DFT results

Q: What does RPBE with the computational hydrogen electrode give for Ir(111)?
A: The overpotential of oxygen reduction is 0.837 V and the overpotential of hydrogen evolution is 0.11 V.

Task: estimate the RPBE with the computational hydrogen electrode result for Au/Pt(111) at −1.5% strain.
Answer: overpotential of oxygen reduction 0.880 V